HSE06 with spin-orbit coupling where it matters, averaged at 300 K, over all directions run on LiMg2Sc2AsS4 [C2/m], carriers: holes finished: average hole effective mass (HSE06) = 0.45 m_e
HSE06 with spin-orbit coupling where it matters, averaged at 300 K, over all directions run on AlSiP [Pmn2_1] finished: average hole effective mass (HSE06) = 0.36 m_e
HSE06 with spin-orbit coupling where it matters, averaged at 300 K, over all directions run on ordered CdTe0.75S0.25 [R3m], carriers: both finished: average hole effective mass (HSE06) = 0.33 m_e
HSE06 with spin-orbit coupling where it matters, averaged at 300 K, over all directions run on chalcopyrite CdSiAs2, carriers: holes finished: average hole effective mass (HSE06) = 0.29 m_e
HSE06 with spin-orbit coupling where it matters, averaged at 300 K run on chalcopyrite-type ZnGeP2 finished: average hole effective mass (HSE06) = 0.43 m_e; vs measured: hole mass 0.5 m_e (chalcopyrite)
HSE06 with spin-orbit coupling where it matters, averaged at 300 K run on HgBe2Te3 [Imm2], carriers: holes finished: average hole effective mass (HSE06) = 0.34 m_e
HSE06 with spin-orbit coupling where it matters, averaged at 300 K run on Sr4Sb2Se [I-42d], carriers: both finished: average hole effective mass (HSE06) = 0.42 m_e
HSE06 with spin-orbit coupling where it matters, averaged at 300 K run on Pb4MnTi3O12 [I4mm], carriers: holes (remark: without spin-orbit coupling) finished: average hole effective mass (HSE06) = 0.52 m_e